Computed values

When PtAg2I3Br in Amm2, no. 38 (in the K2PtI3Br lattice) is calculated with PBE0, the calculated E_g^dir is 2.245 eV.
When InAgMgTe3 in Cm, no. 8 (in the MgAgGaTe3 lattice) is calculated with evGW0@PBEsol, the calculated E_g^dir is 1.422 eV.
When AuAgSiSSe2 in P21, no. 4 is calculated with DFT-LDA (remark: doubtful: it includes the strain energy of another functional's geometry), the heat of formation is -0.17 eV atom⁻¹.
When BaFe2As4O14 in C2/c is calculated with DD-r2SCANH (remark: not the ground state), the largest local spin magnetic moment μ_spin is 4.341 μ_B.
When Sn2VTiS8 in P2/m, no. 10 is calculated with r2SCAN+D3(BJ), the d_min(S–first shell) is 2.403 Å and the maximum first-shell S–neighbour separation r_max is 2.579 Å.
We ran hybrid DFT (HSE06) on CoNi6Si7 in P4/mmm, no. 123 (-1.5% biaxial strain parallel to (100)) (remark: doubtful) and found that its energy relative to the unstrained structure is 0.768 meV per atom.
When Ti4GaS8 in F-43m is calculated with BLYP, the heat of formation is -1.36 eV atom⁻¹.
When VSeTe in P3m1, no. 156 is calculated with rVV10, the volume per atom is 23.8 Å^3/atom.